Simulation summary

Calculations on the (10-10) In2AlAs3 surface (P63mc) (slab thickness = 10.9 Å) with hybrid DFT (HSE06) yield a conduction band minimum below the vacuum level of 3.89 eV.

Calculations on Hf2TiS3Se3 (R3) with rev-vdW-DF2 yield a cell volume per atom of 22.3 Å^3/atom.

With DFT (PBEsol), we obtain for a neutral Sb-site vacancy (V(Sb)) in HfNi6Sb (P4/mmm) (relative to the pure elements, supercell of 32 atoms) a formation energy E_f of 2.60 eV.

Calculations on Cu at the Zn position (Cu(Zn)) in AgZn2Ga (P4/mmm) (sublattice concentration 1/16) with hybrid DFT (HSE06) (remark: doubtful: the k-mesh, or the interpolation on it, may be too coarse) yield a density of states within about 0.4 eV of the Fermi energy of 0.222 states/eV per atom.